First-principles data

ωB97X-D3(BJ) predicts that the protonolysis reaction BCl(OH)$_{2}$(g) + H$_{2}$O(g) → B(OH)$_{3}$(g) + HCl(g) has a r(B–O) for the bond formed in the first product of 1.37 angstrom, a MBO(B–O) for the new bond in the first product of 1.41, a first product's Hirshfeld charge on boron of 0.31 e, a length of the new hydrogen–chlorine bond in the second reaction product of 1.28 angstrom and a MBO(H–Cl) for the new bond in the second product of 0.99.
B3LYP-D4/C-PCM gives the second intermediate in the aqueous cleavage of the B-O bond of B(OH)2-OSi(OH)3 (a cluster model of borosilicate glass) by acid hydrolysis with H3O⁺ (4 further explicit waters, etchant at 1 mol/L, associative path; at this point: adduct) a B–O distance to the leaving group of 1.562 angstrom.